crystal & space group & system & method & theoretical smallest direct gap [eV] & observed \\
\hline
h-magnesium oxide & - & uniaxial strain ε = +2.25% along [0001] & AM05 & 3.093 & unstrained MgO (NaCl type, Fm-3m): band gap = 8.0 eV \\
tetragonal strontium zirconate & P4mm & - & GW (G₀W₀@PBE) & 5.315 & - \\
NaSbO3 & Cmcm & - & vdW-DF2 & 0.988 & NaSbO3 (ilmenite, R-3): band gap = 3.6 eV \\
GeSi7 & Amm2 & +0.5% biaxial strain in the (100) plane & GFN1-xTB (tight binding) & 0.403 & - \\